When Ti$_{2}$Zn$_{2}$Sn [Cmmm] is calculated with GGA-PBEsol, the bulk elastic modulus is 118 GPa.

When ScSb$_{3}$Se$_{2}$Te$_{4}$ [R3m] is calculated with r²SCAN+rVV10, the average volume per atom is 30.1 Å³ per atom.

We ran Stillinger-Weber (force field) on Hg3Se2Te [Pmm2] and found that its frequency of the lowest Γ-point optical mode (negative values denote imaginary frequencies) is 29.82 cm^-1.

When Nb$_{2}$Mo$_{3}$Al [R$\bar{3}$m] is calculated with r²SCAN+SOC, the average volume per atom is 16.7 Å³ per atom.

We ran GGA-PBEsol on CuMg$_{3}$Zn$_{2}$ [Amm2] (remark: without LO-TO splitting) and found that its highest phonon wavenumber at q = 0 (without LO–TO splitting) is 300 cm^-1.

We ran mBJ on ordered Mg$_{0.5}$Cd$_{0.5}$O [Pmmn] and found that its calculated band gap is 2.77 eV.

When WAl [Fd-3m] is calculated with GGA-PBEsol, the single-crystal elastic constant C44 is 136.6 GPa and the isotropic Poisson ratio (VRH) is 0.377.

We ran HISS on V$_{8}$Pd [I4/mmm] (at 3 gigapascals) and found that its average volume per atom is 12.9 Å³ per atom.

We ran SCAN+rVV10 on GaAl3SbAs3 [R3m] (-3.6% uniaxial strain along [1-100], other dimensions held) and found that its strain energy is 13.81 meV per atom and its stress along the uniaxial loading direction (positive for tension) is -5.212 GPa.

When Mg$_{6}$TeS$_{4}$Se [Cm] is calculated with AK13, the CBM effective mass is 0.40 m₀.

We ran HSE on Cd$_{4}$SnSe$_{5}$ [I4/mmm] (uniaxially strained by -2% along [110]) and found that its electronic DOS in a window of about ±0.2 eV centered on the Fermi energy is 0.109 states/eV per atom, its strain energy is 2.853 meV per atom and its stress along the uniaxial loading direction (positive for tension) is -1.974 GPa.

When Al$_{3}$PAsSb [Cm] (at 0.5 gigapascals) is calculated with DD-RSH-CAM, the calculated band gap is 1.47 eV.

We ran HSE on W$_{5}$Ru$_{3}$ [P$\bar{4}$m2] and found that its calculated band gap is 0.00 eV.

When PtS$_{2}$ [Fd$\bar{3}$m] is calculated with r²SCAN, the lattice constant a is 9.998 Å, the ρ is 6.891 g/cc and the avg. NN distance r$_{NN}$ is 2.390 Å. When PtS2 (hexagonal, P-3m1) is measured, the density is 7.85 g/cm³ (298 K).

We ran HSE on CuHg2GaTe3S [Cm] (+2.4% biaxial strain in the (001) plane) and found that its calculated band gap is 0.70 eV.

When SrHfIrAl [F$\bar{4}$3m] is calculated with GGA-PBEsol, the frequency of the lowest Γ-point optical mode (negative values denote imaginary frequencies) is 110.1 cm^-1.

When SrO$_{2}$ [Cmcm] (uniaxially strained by -2% along [100]) is calculated with GAM, the strain energy is 0.554 meV per atom and the stress along the uniaxial loading direction (positive for tension) is -0.330 GPa.

We ran GGA-PBEsol on ScTiFe4 [F-43m] (remark: doubtful) and found that its bulk elastic modulus is 159 GPa.

When Zr$_{2}$Ti$_{3}$Ir [R$\bar{3}$m] is calculated with SevenNet-0 (machine-learned potential), the frequency of the lowest Γ-point optical mode (negative values denote imaginary frequencies) is 32.96 cm^-1.

We ran HSE on RbCd$_{2}$BO$_{3}$BrCl [R3] and found that its calculated band gap is 4.10 eV.

We ran rVV10 on ordered NbSi$_{0.75}$Ge$_{0.25}$Se [I$\bar{4}$2m] and found that its E$_{form}$ is -0.54 eV per atom.

We ran vdW-DF3-opt2 on ScNi5Al4 [P4/mmm] and found that its average volume per atom is 12.5 Å³ per atom.

When MgAlGaO$_{4}$ [Imma] is calculated with BEEF-vdW, the average volume per atom is 10.3 Å³ per atom.

We ran GGA-PBEsol on Ni$_{2}$PdO$_{4}$ [Cmmm] (remark: not the ground state) and found that its isotropic Poisson ratio (VRH) is 0.329, its polycrystalline longitudinal elastic wave velocity v$_{l}$ is 5.014 km s⁻¹, its transverse elastic wave velocity in the polycrystal is 2.530 km s⁻¹ and its Debye temperature from elastic wave velocities is 387.4 K.